crystal	symmetry	case	method	result
Ta₃In	Pm3̄n	-	optB88-vdW	electronic DOS in a window of about ±0.4 eV centered on the Fermi energy 1.240 states/eV per atom
Mg₁₄YSn	Amm2	Ag_Mg (site 4 of 7), 1/42 substitution	DFT-LDA	electronic DOS in a window of about ±0.4 eV centered on the Fermi energy 0.425 states/eV per atom
Ba₄Au₅Ge₃	Cm	Au_Ge⁰ (next to 2 Au and 1 Ge), 36-atom host supercell	HSE06 hybrid DFT	electronic DOS in a window of about ±0.4 eV centered on the Fermi energy 0.301 states/eV per atom
Ru4Zn2SnGe	P4/mmm	neutral Zn vacancy (14-fold site), 32-atom cell	BEEF-vdW	electronic DOS in a window of about ±0.4 eV centered on the Fermi energy 1.021 states/eV per atom
Heusler MnCo₂Ge	-	Ga_Ge, 1/8 substitution	DFT (PBEsol)	electronic DOS in a window of about ±0.4 eV centered on the Fermi energy 0.416 states/eV per atom; DOS spin polarization near E_F 67.37 %; total spin magnetic moment of the cell 39.01 μB; highest spin moment of any atom 2.945 μB
Li₂ScMnS₄	P2/m	Ti_Sc, 1/4 substitution	HSE12s	electronic DOS in a window of about ±0.4 eV centered on the Fermi energy 0.127 states/eV per atom; DOS spin polarization near E_F 99.64 %; total spin magnetic moment of the cell 17 μB; highest spin moment of any atom 4.351 μB
TbRh3B	Pm-3m	neutral Tb vacancy, 35-atom cell	SOGGA	electronic DOS in a window of about ±0.4 eV centered on the Fermi energy 1.763 states/eV per atom; DOS spin polarization near E_F -67.30 %; total spin magnetic moment of the cell 39.59 μB; highest spin moment of any atom 5.944 μB
BaPt₂Cd₄	P4₂/mnm	Mg_Cd, 1/16 substitution	HISS	electronic DOS in a window of about ±0.4 eV centered on the Fermi energy 0.274 states/eV per atom
1T-ZrTe2	P-3m1	-	HSE06+D3(BJ)	electronic DOS in a window of about ±0.4 eV centered on the Fermi energy 0.164 states/eV per atom
Sb₈Te₃	C2/m	I_Te (6-fold site), 1/9 substitution	DFT-LDA	electronic DOS in a window of about ±0.4 eV centered on the Fermi energy 0.329 states/eV per atom
Zr₃Rh₂PdAlIn₂	Amm2	-	DFT (PBEsol)	electronic DOS in a window of about ±0.4 eV centered on the Fermi energy 0.507 states/eV per atom
ZrPtSe₂Te₂	P3m1	V_Zr⁰ (next to 6 Se), 36-atom host supercell	HSE06 hybrid DFT	electronic DOS in a window of about ±0.4 eV centered on the Fermi energy 0.252 states/eV per atom
Nb₄VGa₃	I4/mcm	-	BEEF-vdW	electronic DOS in a window of about ±0.4 eV centered on the Fermi energy 0.727 states/eV per atom
HfFePd₆	P6₃/mmc	Co_Pd (site 2 of 2), 1/24 substitution	r²SCAN+rVV10	electronic DOS in a window of about ±0.4 eV centered on the Fermi energy 0.457 states/eV per atom; DOS spin polarization near E_F -31.11 %; total spin magnetic moment of the cell 18.8 μB; highest spin moment of any atom 3.670 μB
Fe₅Co₃	R3̄m	-	r²SCAN+rVV10	electronic DOS in a window of about ±0.4 eV centered on the Fermi energy 0.320 states/eV per atom; DOS spin polarization near E_F -15.04 %; highest spin moment of any atom 2.994 μB
SrCaZn₂Si₂	P3̄m1	Ca_Zn⁰, 24-atom host supercell	DFT (PBEsol)	electronic DOS in a window of about ±0.4 eV centered on the Fermi energy 0.337 states/eV per atom